{"compound": "A15 Ta3Au", "space_group": "Pm-3n, No. 223", "method": "DFT-r2SCAN", "Ta magnetic moment [Bohr magnetons]": 0.07}